crystal; symmetry; case; theory; remark; result
monoclinic SrZrPdTe3; #11; Pd-site Sn, on 1 of 4 sublattice sites; r²SCAN; -; calculated gap between filled and empty levels 0.000 eV
trigonal W2Mo2STe7; #156; W-site Sn (next to 6 Te), on 1 of 6 sublattice sites; LDA; doubtful: the moment doesn't fit the electron count, so bands are partly filled on this k-mesh; calculated gap between filled and empty levels 0.000 eV
monoclinic NbTe4; #15; Nb-site Co, on 1 of 6 sublattice sites; HSE; doubtful: the moment doesn't fit the electron count, so bands are partly filled on this k-mesh; "calculated gap between filled and empty levels 0.000 eV; net spin moment of the cell 3 μB; largest spin moment on one atom 2.295 μB"
B5N3PAs; Imm2; Se substituting for P, 1 in 5; r²SCAN; -; calculated gap between filled and empty levels 0.000 eV